DFT results

r2SCAN meta-GGA gives the point defect Sr_C in 3C-silicon carbide (defect charge of +4) (remark: rough, as an atom is too loosely held to be harmonic) a Sr self-force constant (same in all directions) of 6.9 eV/Å².